Computed values

monoclinic HfO2, Ti_Hf–N_i, charge +2, spin 1/2, about C1 symmetry, nucleus: O with 1 N at 1.35 Å, 1 Ti at 2.18 Å and 2 Hf at 2.30 to 2.43 Å, 1.35 Å from the atom with the most spin by r2SCAN on HSE06 geometries (remark: in a test radical the isotropic part was over 25% off the all-electron value) → isotropic hyperfine parameter a for ¹⁷O -24.7 MHz, A_dip(¹⁷O) (A∥ = A_iso + 2A_dip) -25.2 MHz